compound & symmetry & theory & average linear CTE at 300 K from full quasi-harmonic PBEsol calculations [ppm/K] & fraction of the positive expansion contribution compensated by NTE modes (mode Grüneisen parameter γ$_{i}$ < 0) at 300 K, calculated with PBEsol [%] & experiment \\
\hline
ε-FeSi & P2$_{1}$3 & GGA-PBEsol & 7.7 & 0.00 & linear thermal expansion coefficient = 13 10⁻⁶/K (298 K) \\
CoNiSi4 & R-3m & GGA-PBEsol & 9.2 & 0.00 & - \\
β-Mg$_{2}$Si & - & GGA-PBEsol & 15.4 & 0.00 & linear thermal expansion coefficient = 14.8 10⁻⁶/K (CaF2 type) \\
anti-Th3P4-type Bi$_{3}$Tb$_{4}$ & - & GGA-PBEsol & 13.8 & 0.00 & - \\
AlSc$_{2}$ & P6$_{3}$/mmc & GGA-PBEsol & 11.4 & 0.00 & - \\
CuAu-I-type PdMn & - & GGA-PBEsol & 11.3 & 0.00 & - \\
Pd$_{7}$Fe$_{5}$ & C2/m & GGA-PBEsol & 11.2 & 0.00 & - \\
Co$_{2}$ScB$_{2}$ & I4/mmm & GGA-PBEsol & 8.7 & 0.00 & - \\